Simulation summary

Compound & Symmetry & Case & Functional & Remark & Result & experiment \\
\hline
Sc4N2O3 & C2/m & - & GGA-PBEsol & doubtful & hole mass (harmonic mean over directions) 3.257 m_e & - \\
CdBaOS & P63mc & - & HLE16 & doubtful & hole mass (harmonic mean over directions) 1.694 m_e & - \\
CrAsTe & P213 & - & DFT-LDA & - & hole mass (harmonic mean over directions) 0.369 m_e; largest spin moment on one atom 3.275 μB & - \\
cupric sulfate (CuSO4) & P21/m & - & rVV10 & not the ground state & hole mass (harmonic mean over directions) 2.320 m_e; largest spin moment on one atom 0.601 μB & CuSO4 (Pnma): ordered moment = 0.83 μB (for Cu, 4.2 K) \\
Ga2InP3 & C2/m & - & r²SCAN & - & hole mass (harmonic mean over directions) 0.231 m_e & - \\
Cs2TiClBr5 & I4mm & - & r²SCAN & doubtful & hole mass (harmonic mean over directions) 1.333 m_e & - \\
BaCaAl4O8 & Pm & - & WC & doubtful & hole mass (harmonic mean over directions) 2.594 m_e & - \\
ordered Ga0.2Al0.8N & I-4 & - & r²SCAN & doubtful & hole mass (harmonic mean over directions) 0.643 m_e & - \\
TeSO4 & Ima2 & - & BEEF-vdW & - & hole mass (harmonic mean over directions) 3.985 m_e & - \\
InGeBr3 & R-3 & - & optB88-vdW & - & hole mass (harmonic mean over directions) 0.445 m_e & - \\
ZnAlNO & Pca21 & - & mBJ & - & hole mass (harmonic mean over directions) 1.259 m_e; median energy of the optical transitions 10.82 eV & - \\
Pb7MgSe7S & Cm & - & r²SCAN & - & hole mass (harmonic mean over directions) 0.250 m_e; energy of mixing from MgPb7Se8 and MgPb7S8 in the C2/m structure 2.838 meV/atom & - \\
Mn2GeI6 & P-31m & - & DFT-LDA & not the ground state; doubtful & hole mass (harmonic mean over directions) 0.651 m_e & - \\
ordered In0.75Ga0.25Se & Pm & - & DFT-LDA & doubtful: the gap is so narrow that the bands may be inverted & hole mass (harmonic mean over directions) 0.083 m_e & - \\
dithallium oxide (Tl2O) & R-3m & free-standing 2D crystal, 2 layers & r2SCAN+rVV10 & - & hole mass (harmonic mean over directions) 0.597 m_e & - \\
Tl3AgNa2S6 & C2/m & - & r²SCAN & - & hole mass (harmonic mean over directions) 0.488 m_e; shear modulus (Hill average) 17.18 GPa; Young's modulus (Hill average) 46.17 GPa; highest zone-centre vibration of the computed cell 259.7 cm⁻¹; Poisson's ratio (Hill average) 0.344; longitudinal speed of sound in a polycrystal 3.431 km/s & - \\